| compound | symmetry | system | functional | heat of solution of Te on N's site [eV] | heat of solution of Te on N's site at saturation [eV] | change of volume by one atom of Te on N's site [Å³] |
|---|---|---|---|---|---|---|
| ZrTi7N8 | Fm-3m | dilute Te solute | r2SCAN | 5.81 | 6.97 | 22.4 |